Simulation summary

Formula  System  Theory  Remark  Result
reaction Ru(C6H6)(chd)* → Ru(cyclo[CCHCHCHCHCH])(chd)* + H* on Ru(0001) precovered with 7.5 NH per nm²  1.59 nm² cell, chd: 1,3-cyclohexadiene  harmonic transition-state theory on rev-vdW-DF2  this method missed its lab check on clean surfaces' barriers; may be too fast, as any rise to the separated fragments isn't counted  log10 of the forward rate coefficient in s⁻¹ at 200 °C 3.4; log10 of the forward rate coefficient in s⁻¹ at 300 °C 4.9; log10 of the forward rate coefficient in s⁻¹ at 400 °C 6.0; log10 of the reactive uptake coefficient at 300 °C, excluding site blocking by the layer -5.9
the reaction Mo(CH2CHCH2)Cp(CO)2* → Mo(CH2CHCH2)(CO)2* + (Cp)* on Mo(110) precovered with 4.6 H per nm²  1.75 nm² cell  harmonic transition-state theory on optB88-vdW//rev-vdW-DF2  the same calculation in rev-vdW-DF2 missed its lab check on clean surfaces' barriers; a bond is so stretched that an adsorbate may be little more than its pieces; an adsorbed state may be short-lived; may be too fast, as any rise to the separated fragments isn't counted; DFT didn't follow the whole path  log10 of the forward rate coefficient in s⁻¹ at 200 °C -5.9; log10 of the forward rate coefficient in s⁻¹ at 300 °C -2.6; log10 of the forward rate coefficient in s⁻¹ at 400 °C -0.2